DFT results

hexagonal SrCaPt6In4 (#191) was studied in PBEsol+SOC (remark: doubtful), where its DOS within ~0.4 eV of EF equals 0.303 states/eV per atom.
Within HISS, trigonal Sn4TeS7 (#156) (biaxial ε∥ = -1.5%, (0001) plane) is found to have a calculated smallest direct gap of 1.673 eV and a hole conductivity effective mass (directional harmonic mean) of 0.484 m_0.
Within HSE06, cubic TiGa12 (#204) (remark: doubtful: it includes the strain energy of another functional's geometry) is found to have a formation enthalpy of -0.07 eV atom⁻¹.
monoclinic Ag2HgSnS2Se2 (#5) was studied in PET-OMat-S (machine-learned potential), where its GH equals 14.24 GPa, its Hill-averaged Young's modulus equals 38.64 GPa, its highest Γ-point phonon frequency of the simulation cell equals 298.4 cm⁻¹, its energy relative to the ordered Fmm2 structure equals 0.157 meV per atom, its ν_VRH equals 0.357 and its isotropic aggregate VP equals 3.325 km s⁻¹.
trigonal Zn3Hg3Se5Te (#156) was studied in MACE-MPA-0 (machine-learned potential), where its elastic constant C44 equals 13.78 GPa, its ν_VRH equals 0.341, its isotropic aggregate VP equals 3.165 km s⁻¹, its polycrystalline shear wave velocity equals 1.557 km s⁻¹ and its ΘD (elastic) equals 171.0 K.
orthorhombic Nb5Pb (#65) was studied in r2SCAN+rVV10, where its DOS within ~0.2 eV of EF equals 0.788 states/eV per atom.
Within SevenNet-0 (machine-learned potential), hexagonal Ni7Sb (#187) is found to have a softest optical mode frequency at q = 0 (negative if unstable) of 95.59 cm⁻¹.
Within TM, orthorhombic Fe3Pt2PdNi6 (#25) is found to have a net magnetization of 1.20 μB per atom.
orthorhombic FeMn2PtNi4 (#47) was studied in PBEsol (remark: not the ground state; doubtful: it relaxed to a cell whose proportions differ from the given one's by over 8%), where its cell volume per atom equals 11.5 Å3/atom.
trigonal FrCsNaSb (#164) was studied in HSE06, where its calculated bandgap equals 0.81 eV.
orthorhombic CuPtNi2Al2 (#38) was studied in r2SCAN+rVV10, where its cell volume per atom equals 12.4 Å3/atom.
Within SevenNet-l3i5 (machine-learned potential), tetragonal YLu2Hg3 (#123) (remark: without LO-TO splitting) is found to have a highest Γ-point phonon frequency of 118 cm⁻¹.
Within r2SCAN, Sn2SiGe5C2 (Cm) (+2% biaxial strain in the (001) plane, other dimensions held) is found to have a mean nearest-neighbour distance of 2.236 angstrom, a minimum first-shell coordination distance d_min of Sn of 2.275 angstrom and a longest Sn–X distance (X = first-shell neighbor) of 2.689 angstrom.
Na2RuBr6 (R-3) was studied in HSE06, where its highest spin magnetic moment among all atomic sites equals 1.679 μ_B.
orthorhombic Ti3Nb2Ru3 (#65) (+1.5% shear, axes [010] and [100]) was studied in PBEsol, where its DOS within ~0.2 eV of EF equals 0.698 states/eV per atom, its strain-induced change in total energy equals 0.726 meV per atom and its shear stress τ equals 1.087 GPa.
Ta2NbMo3 (I4/mmm) (-0.75% biaxial strain in the (001) plane) was studied in mTASK, where its DOS within ~0.4 eV of EF equals 0.660 states/eV per atom.
Within r2SCAN, CaSnO3 (R-3) (+1.5% shear strain between [1-100] and [11-20]) is found to have a mean nearest-neighbour distance of 2.106 angstrom, a minimum first-shell coordination distance d_min of O of 2.056 angstrom and a longest O–X distance (X = first-shell neighbor) of 2.470 angstrom.
Within PBEsol, trigonal BeCdHgSe3 (#156) (biaxial ε∥ = -1%, (0001) plane) is found to have a cell volume per atom of 24.2 Å3/atom.
tetragonal BaSrTiS4 (#107) was studied in SevenNet-l3i5 (machine-learned potential), where its cell volume per atom equals 25.0 Å3/atom.
Within PBEsol, elpasolite Cs2NaScCl6 (biaxial ε∥ = +1%, (001) plane) is found to have a strain-induced change in total energy of 0.824 meV per atom and a direction-averaged in-plane stress σip (positive for tension) of 0.453 GPa.
orthorhombic KBa2BiO5 (#71) (-1.5% biaxial (010) strain at constant perpendicular cell length) was studied in HSE06, where its effective mass of electrons equals 0.69 m_0.
monoclinic In2TiSe3 (#11) (cell parameters taken from In2ZrSe3) was studied in r2SCANh (remark: doubtful), where its calculated smallest direct gap equals 0.448 eV.
tetragonal Pt6GaGe (#121) (biaxial ε∥ = -1.6%, (001) plane) was studied in PBEsol, where its cell volume per atom equals 14.7 Å3/atom.
Within r2SCAN+D3(BJ), triclinic C56H62Ge2 (#2) is found to have a hole conductivity effective mass (directional harmonic mean) of 0.859 m_0.